When Mo at the (101̄2)[12̄10] symmetric tilt grain boundary in hcp Ru (solute coverage of 1.46 nm⁻²) is calculated with DFT (PBEsol) (remark: the same calculation in r2SCAN missed its lab check), the impurity segregation energy at its preferred segregation site, relative to its preferred site in bulk ruthenium (negative if bound) is -0.28 eV.